First-principles data

Crystal	Space group	Case	Theory	Remark	Result	experiment
Al4GaP3Se3	Pmm2	-	DFT (PBEsol)	doubtful	mean electronic relative permittivity 7.723; long-wavelength refractive index (mean over directions) 2.779	-
Cs2SnCl3I	I4mm	-	DFT (PBEsol)	doubtful: two programs disagree under PBEsol	mean electronic relative permittivity 4.170; long-wavelength refractive index (mean over directions) 2.042	-
zinc-blende boron monoarsenide	-	-	r2SCAN+D4	-	mean electronic relative permittivity 9.287; long-wavelength refractive index (mean over directions) 3.047; birefringence (extraordinary less ordinary index) 0.000	refractive index 3.29 (zincblende, 298 K)
BeZn3SeTeS2	Pmm2	-	r2SCAN+D3(BJ)	-	mean electronic relative permittivity 6.226; long-wavelength refractive index (mean over directions) 2.495	-
Ba2AgN (barium silver nitride)	R3m	-	DFT (PBEsol)	doubtful	mean electronic relative permittivity 14.91; long-wavelength refractive index (mean over directions) 3.862	-
KCl2 (potassium chloride)	C2/m	-	r2SCAN meta-GGA	-	mean electronic relative permittivity 2.823; long-wavelength refractive index (mean over directions) 1.680	-
KAg3SnSe4	P-43m	-	r2SCAN+D3(BJ)-ATM	-	mean electronic relative permittivity 4.925; long-wavelength refractive index (mean over directions) 2.219; birefringence (extraordinary less ordinary index) 0.000	-
Rb3TeF	Pm-3m	-	r2SCAN meta-GGA	-	mean electronic relative permittivity 3.420; long-wavelength refractive index (mean over directions) 1.849; birefringence (extraordinary less ordinary index) 0.000	-
CuCdVO4	Cmcm	-	r2SCAN meta-GGA	doubtful	mean electronic relative permittivity 5.833; long-wavelength refractive index (mean over directions) 2.415	-
Th2N2Se	P-3m1	under uniaxial strain of +1% in the [1-100] direction	AK13	-	mean electronic relative permittivity 7.116; long-wavelength refractive index (mean over directions) 2.667	-
RbBeAs (rubidium beryllium arsenide)	P-6m2	-	DFT (PBEsol)	doubtful	mean electronic relative permittivity 7.135; long-wavelength refractive index (mean over directions) 2.671	-
Li2ClI	I-42d	-	DFT (PBEsol)	-	mean electronic relative permittivity 3.026; long-wavelength refractive index (mean over directions) 1.740; birefringence (extraordinary less ordinary index) 0.009	-